N,N'-dimethyl-2,4-pentanediimine (enamine) adsorbed on α-cristobalite SiO2(101) with 4.9 single silanols per nm², associative (non-dissociative) adsorption at 0.61 nm⁻²
functional: rev-vdW-DF2//r2SCAN+rVV10
remark: the same calculation in r2SCAN+rVV10 missed its lab check; at best metastable, as a reacted form is lower in r2SCAN+rVV10
E_slab+ads − E_slab − E_ads,free: -1.07 eV